Q: What does DFT (r2SCAN) give for substitutional nitrogen (N_O) with additional hydrogen near the a-Al₂O₃/a-In₃GaZn₂O₈ heterointerface (2.4 Å deep in a-In₃GaZn₂O₈, measured from interface 1) (remark: one site in one model; shallow levels aren't counted; the passivant doesn't stay bonded at the defect; includes a wider rearrangement of the stack; a more oxidized form may be more stable; its depth differs with its charge)?
A: The stable charge with the Fermi level at the VBM of amorphous In3GaZn2O8 is 6 e and the stable charge with the Fermi level at the CBM of amorphous In3GaZn2O8 is 0.00 e.

Task: estimate the hybrid DFT (HSE06) result for O_i near the a-HfO₂/a-In₃GaZn₂O₈ interface (at a depth of 0.8 Å in amorphous HfO₂ from interface 2, first shell of 3 Hf + 1 Zn for defect charge 0 and 3 Hf + 1 Zn for -2) (remark: one site in one model; shallow levels aren't counted).
Answer: stable charge with the Fermi level at the VBM of amorphous In3GaZn2O8 0.00 e and stable charge with the Fermi level at the CBM of amorphous In3GaZn2O8 -2 e